Computed values

PtBiS (P213) was studied in HSE06 hybrid DFT, where its calculated energy band gap equals 0.00 eV.

NbPt3 (P4/mmm, #123) was studied in HSEsol, where its calculated energy band gap equals 0.00 eV.

Within GW (G0W0 from r2SCAN), ordered CsCaBr2.5Cl0.5 (Amm2, #38) is found to have a calculated energy band gap of 7.73 eV.

Within AM05, ordered ZnGa0.5Al0.5 (C2/m, #12) (at a pressure of 16 GPa) is found to have a calculated energy band gap of 0.00 eV.